DFT results

r2SCAN run on Ni5 Rh6 in P-1 finished: maximum on-site magnetic moment = 0.99 μB, magnetization = 0.70 T, magnitude of the spin polarization at the Fermi level = 13 %, energy by which FM order is favored over the best competing order = 19 meV per magnetic atom
r2SCAN run on kotulskite (palladium monotelluride), interstitial hydrogen atom finished: H–host binding energy for a single guest atom = -0.89 eV, effective volume of one added hydrogen atom = 8.8 Å^3